Calculated properties

With r2SCAN+rVV10, we obtain for (V_O + H) near the interface of monolayer MoS₂ with an overlying amorphous SiO₂ film (distance from interface 1 into the amorphous SiO₂: 1.8 Å) (remark: one site in one model; includes a wider rearrangement of the stack; not checked against measurements) a binding energy (positive if bound) relative to interstitial H 5.1 Å into the amorphous SiO2 (Fermi level at the VBM of monolayer MoS2) of 0.86 eV and a binding energy (positive if bound) relative to interstitial H 5.1 Å into the amorphous SiO2 (Fermi level at the CBM of monolayer MoS2) of 1.44 eV.